| Formula | Method | Remark | Adsorption energy relative to the free atom (negative = bound) [eV] |
|---|---|---|---|
| Rh monomer on Au(111) | r2SCAN+rVV10 | this method missed its lab check on metal adatoms; functionals disagree on its spin | -3.207 |
| single Co adatom on Mo(110) with Zr in a quarter of its top layer | GGA-PBEsol | the same calculation in r2SCAN+rVV10 missed its lab check on metal adatoms; functionals disagree on its spin; the added element's arrangement is assumed | -5.308 |
| a single Mn adatom on W(211) | RPBE | the same calculation in r2SCAN+rVV10 missed its lab check on metal adatoms | -3.438 |
| single Co adatom on Al(111) with Sn in a quarter of its top layer | r2SCAN+rVV10 | this method missed its lab check on metal adatoms; the adatom is metastable, as it's lower once it enters or rearranges the surface; functionals disagree on its spin; the added element's arrangement is assumed | -3.723 |
| single W adatom on 1.5% biaxially tensile-strained Ir(111) | r2SCAN+rVV10 | this method missed its lab check on metal adatoms; the program warned about an electronic state | -6.940 |
| single Na adatom on Cl-terminated Si(111) (one Cl per surface Si atom) | rev-vdW-DF2 | the same calculation in r2SCAN+rVV10 missed its lab check on metal adatoms | -1.847 |
| single manganese adatom on platinum (111) subjected to 1.5% in-plane biaxial compression | GGA-PBEsol | the same calculation in r2SCAN+rVV10 missed its lab check on metal adatoms | -4.309 |
| a single Co adatom on Cu(100) with a quarter monolayer of C | GGA-PBEsol | the same calculation in r2SCAN+rVV10 missed its lab check on metal adatoms; the added element's arrangement is assumed | -4.067 |
| adsorbed Ga monomer on ML 1T-PtS2 | r2SCAN+rVV10 | this method missed its lab check on metal adatoms; may depend on the cell and k-mesh | -1.870 |
| isolated Co adatom on 2 ML of pseudomorphic Co on Rh(111) | RPBE | the same calculation in r2SCAN+rVV10 missed its lab check on metal adatoms; it's partly embedded in the top layer; the added element's arrangement is assumed | -3.501 |
| a single Hf adatom on monolayer MoTe2 | GGA-PBEsol | the same calculation in r2SCAN+rVV10 missed its lab check on metal adatoms; a closer site of lower spin may have been missed; the adatom is metastable, as it's lower once it enters or rearranges the surface | -2.392 |
| lone Ti adatom on biaxially stretched single-layer WS2 (1.5% tensile strain) | rev-vdW-DF2 | the same calculation in r2SCAN+rVV10 missed its lab check on metal adatoms; a closer site of lower spin may have been missed | -2.238 |